- Ti5Ga2C3 (R-3m): r2SCAN meta-GGA magnetization M 0.0 Bohr magnetons per atom
- CoAu7Bi6Sb10 (01-12) (R-3, No. 148): the study of adsorption in HSE06 (starting from r2SCAN's structures) E_ads of COOH (HSE06) -0.76 eV, E_ads of HCOO (HSE06) -1.08 eV, HSE06 adsorption energy difference (COOH minus HCOO) 0.32 eV
- aktashite (Cu6Hg3As4S12): NEVPT2 Co²⁺ ⁴T_1(F) absorption band energy 0.81 eV, d–d excitation energy to the ⁴T_1(P) state of Co(II) 2.34 eV
- RbGaS2 (C2/c, No. 15): HSE06 hybrid DFT calculated bandgap 3.8 eV
- CsTa4Te8 (P-6m2): r2SCAN+rVV10 shear modulus of elasticity 13 GPa, Young's modulus 34 GPa
- α-VO(SO4) (P4/n, No. 85): r2SCAN+U+rVV10 (remark: the magnetic order is undecided) maximum magnetic moment on an individual atom 0.73 μB, magnetisation μ0M 0.15 T, energy change from FM to the most stable non-FM ordering 0.0 meV per magnetic atom
- Ta8Ni15Pt8 (P-4m2, No. 115), spin-paired calculation: r2SCAN meta-GGA cell volume per atom 14 Å³/atom
- FeSi-type RuGe: r2SCAN meta-GGA shear modulus of elasticity 90 GPa, Young's modulus 232 GPa
- MgGeTeO6 (P-31c, No. 163): r2SCAN+rVV10 conduction-band effective mass 0.40 m₀
- HfFe8Si4 (Immm, No. 71): r2SCAN meta-GGA magnetization M 0.0 Bohr magnetons per atom
- NbWRe2 (Fm-3m, No. 225): r2SCAN meta-GGA volumetric mass density 17.11 g/cm3, cohesive energy 7.53 eV per atom, electronic DOS g(EF) 0.608 per eV per atom
- V2Ga2C (P63/mmc, No. 194): r2SCAN meta-GGA cell volume per atom 13 Å³/atom